Calculated properties

We ran HSE06@PBE on Li2Rb2Se3Te (space group P3m1, trigonal) (at p = 0.5 GPa) and found that its calculated band gap is 1.4 eV.
We ran GGA-PBE on In2Pd3Ge (space group R-3m) and found that its enthalpy of formation is -0.4 eV/atom.
When GeHfN8Si4 (space group Pm, monoclinic) (uniaxial ε_[010] = +2.25%, ε⊥ = 0) is calculated with HSE06@PBE, the calculated band gap is 4.0 eV.
We ran PBE+D3(BJ) on BGaNP (space group R3m, rhombohedral) (remark: doubtful) and found that its mean electronic dielectric constant ε∞ is 7.862.
We ran GGA-PBEsol on MoN2Ti (space group P4/mmm, tetragonal) and found that its density of states within about 0.2 eV of the Fermi energy is 0.565 states/eV per atom and its Fermi velocity averaged over the Fermi surface is 5.524 10⁵ m/s.
When Cs3NbO8 (space group I-42m, tetragonal) (constrained to the Rb3NbO8 lattice) is calculated with HSE06@PBE, the calculated band gap is 5.2 eV.
We ran GGA-PBE on Cd4HfO8Sn (space group P2/m, monoclinic) (at p = 2.5 GPa) and found that its average electron effective mass is 0.18 m_e.
When BeZnSeTe (space group Pmm2) (+3.6% biaxial strain in the (100) plane) is calculated with PBE+D3(BJ) (remark: without LO-TO splitting), the ω_max(Γ) is 411 cm-1.
When lithium scandium tetrafluoride (space group R-3m, rhombohedral) is calculated with r²SCAN, the calculated band gap is 6.6 eV.
When BaO6PbTi2 (space group Fm-3m, cubic) is calculated with GGA-PBE, the calculated band gap is 1.9 eV.
We ran LAK on Au3BiCu3Sn5 (space group P3m1, trigonal) and found that its density of states within about 0.4 eV of the Fermi energy is 0.340 states/eV per atom.
We ran PBE+U on La3MnO8Pb (space group Cmcm, orthorhombic) and found that its volume per atom is 16 Å³/atom.